- amorphous oxide with a metal composition of In:Ga:Zn = 2:1:1, hydroxyl's H at interstitial H (charge +1): DFT-r2SCAN (remark: such values missed their lab check, which had only other elements; a learned potential made the glass; some sites aren't minima in HSE06; some sites include a lasting rearrangement of the glass) size of the quadrupole coupling C_Q of ²H (mean over the 4 sites where its O is bonded to 1 In, 1 Ga and 1 Zn) 0.165 MHz
- amorphous oxide with a metal composition of In:Ga:Zn = 4:2:3, hydroxyl's H at interstitial H (charge -1; with two electrons trapped on metals): HSE06 on r2SCAN geometries (remark: such values missed their lab check, which had only other elements; a learned potential made the glass; most sites may ionize in a larger cell; some sites include a lasting rearrangement of the glass; most sites are probably less stable than at charge +1) average absolute value of C_Q(²H) across the 5 O–H sites whose O has 2 In and 1 Zn bonded neighbors 0.236 MHz, size of the quadrupole coupling C_Q of ²H (mean over the 3 sites where its O is bonded to 3 In) 0.225 MHz, average absolute value of C_Q(²H) across the 4 O–H sites whose O has 1 In and 2 Zn bonded neighbors 0.255 MHz
- amorphous InGaZnO4 quenched at 270 K/ps, hydroxyl's H at interstitial H (charge +1): HSE06 on r2SCAN geometries (remark: such values missed their lab check, which had only other elements; a learned potential made the glass; some sites include a lasting rearrangement of the glass) size of the quadrupole coupling C_Q of ²H (mean over the 6 sites where its O is bonded to 1 In, 1 Ga and 1 Zn) 0.236 MHz, average absolute value of C_Q(²H) across the 5 O–H sites whose O has 1 In and 2 Zn bonded neighbors 0.245 MHz
- amorphous In-Ga oxide (In:Ga = 1:2), H on metal at an O vacancy holding one H (charge +1): HSE06 on r2SCAN geometries (remark: such values missed their lab check, which had only other elements; a learned potential made the glass; some sites include a lasting rearrangement of the glass) mean magnitude of the ²H quadrupolar coupling constant C_Q over 6 sites 0.057 MHz, min. absolute ²H QCC (C_Q, 6 sites) 0.041 MHz, max. absolute ²H QCC (C_Q, 6 sites) 0.071 MHz, spread (1 s.d.) in the absolute value of the nuclear quadrupole coupling constant C_Q of ²H among 6 sites 0.011 MHz
- amorphous ternary oxide containing gallium and zinc in a mole ratio of 1 to 2, hydroxyl's H at interstitial H (charge -1; with two electrons trapped on metals): LAK on r2SCAN geometries (remark: such values missed their lab check, which had only other elements; a learned potential made the glass; some sites may ionize in a larger cell; some sites include a lasting rearrangement of the glass; most sites are probably less stable than at charge +1) mean magnitude of the ²H quadrupolar coupling constant C_Q over 8 sites 0.226 MHz, min. absolute ²H QCC (C_Q, 8 sites) 0.125 MHz, max. absolute ²H QCC (C_Q, 8 sites) 0.294 MHz, spread (1 s.d.) in the absolute value of the nuclear quadrupole coupling constant C_Q of ²H among 8 sites 0.067 MHz
- amorphous oxide with a metal composition of In:Ga:Zn = 2:3:1, H on metal at interstitial H (charge -1): DFT-r2SCAN (remark: such values missed their lab check, which had only other elements; a learned potential made the glass; some sites include a lasting rearrangement of the glass; most sites probably have a lower form) mean magnitude of the ²H quadrupolar coupling constant C_Q over 8 sites 0.069 MHz, min. absolute ²H QCC (C_Q, 8 sites) 0.031 MHz, max. absolute ²H QCC (C_Q, 8 sites) 0.096 MHz, spread (1 s.d.) in the absolute value of the nuclear quadrupole coupling constant C_Q of ²H among 8 sites 0.021 MHz
- amorphous oxide with a metal composition of In:Ga:Zn = 3:1:2, H on metal at an O vacancy holding one H (charge +1): LAK on r2SCAN geometries (remark: such values missed their lab check, which had only other elements; a learned potential made the glass; some sites aren't minima in HSE06; some sites include a lasting rearrangement of the glass) size of the quadrupole coupling C_Q of ²H (mean over the 7 sites where it's bonded to 1 In and 1 Zn) 0.050 MHz
- amorphous In-Zn oxide (In:Zn = 1:5), hydroxyl's H at interstitial H (charge +1): LAK on r2SCAN geometries (remark: such values missed their lab check, which had only other elements; a learned potential made the glass; most sites include a lasting rearrangement of the glass) mean magnitude of the ²H quadrupolar coupling constant C_Q over 8 sites 0.258 MHz, min. absolute ²H QCC (C_Q, 8 sites) 0.138 MHz, max. absolute ²H QCC (C_Q, 8 sites) 0.302 MHz, spread (1 s.d.) in the absolute value of the nuclear quadrupole coupling constant C_Q of ²H among 8 sites 0.056 MHz
- amorphous ternary oxide containing gallium and zinc in a mole ratio of 2 to 1, H on metal at an O vacancy holding two H (charge 0): LAK on r2SCAN geometries (remark: such values missed their lab check, which had only other elements; a learned potential made the glass) mean magnitude of the ²H quadrupolar coupling constant C_Q over 4 sites 0.087 MHz, min. absolute ²H QCC (C_Q, 4 sites) 0.074 MHz, max. absolute ²H QCC (C_Q, 4 sites) 0.100 MHz, spread (1 s.d.) in the absolute value of the nuclear quadrupole coupling constant C_Q of ²H among 4 sites 0.012 MHz
- amorphous oxide with a metal composition of In:Ga:Zn = 1:4:1, H on metal at interstitial H (charge -1): DFT-r2SCAN (remark: such values missed their lab check, which had only other elements; a learned potential made the glass; some sites include a lasting rearrangement of the glass; most sites probably have a lower form) mean magnitude of the ²H quadrupolar coupling constant C_Q over 8 sites 0.077 MHz, min. absolute ²H QCC (C_Q, 8 sites) 0.048 MHz, max. absolute ²H QCC (C_Q, 8 sites) 0.103 MHz, spread (1 s.d.) in the absolute value of the nuclear quadrupole coupling constant C_Q of ²H among 8 sites 0.017 MHz
- amorphous In-Ga-Zn oxide (In:Ga:Zn = 3:1:1), hydroxyl's H at interstitial H (charge -1; with two electrons trapped on metals): DFT-r2SCAN (remark: such values missed their lab check, which had only other elements; a learned potential made the glass; most sites may ionize in a larger cell; most sites include a lasting rearrangement of the glass; most sites are probably less stable than at charge +1) mean magnitude of the ²H quadrupolar coupling constant C_Q over 15 sites 0.257 MHz, min. absolute ²H QCC (C_Q, 15 sites) 0.177 MHz, max. absolute ²H QCC (C_Q, 15 sites) 0.301 MHz, spread (1 s.d.) in the absolute value of the nuclear quadrupole coupling constant C_Q of ²H among 15 sites 0.036 MHz, size of the quadrupole coupling C_Q of ²H (mean over the 5 sites where its O is bonded to 2 In) 0.276 MHz, average absolute value of C_Q(²H) across the 3 O–H sites whose O has 2 In and 1 Zn bonded neighbors 0.229 MHz
- amorphous Ga2O3, H on metal at interstitial H (charge -1): DFT-r2SCAN (remark: such values missed their lab check, which had only other elements; a learned potential made the glass; some sites aren't minima in HSE06; some sites include a lasting rearrangement of the glass; most sites probably have a lower form) mean magnitude of the ²H quadrupolar coupling constant C_Q over 16 sites 0.077 MHz, min. absolute ²H QCC (C_Q, 16 sites) 0.043 MHz, max. absolute ²H QCC (C_Q, 16 sites) 0.105 MHz, spread (1 s.d.) in the absolute value of the nuclear quadrupole coupling constant C_Q of ²H among 16 sites 0.016 MHz, size of the quadrupole coupling C_Q of ²H (mean over the 9 sites where it's bonded to 1 Ga) 0.078 MHz, size of the quadrupole coupling C_Q of ²H (mean over the 7 sites where it's bonded to 2 Ga) 0.075 MHz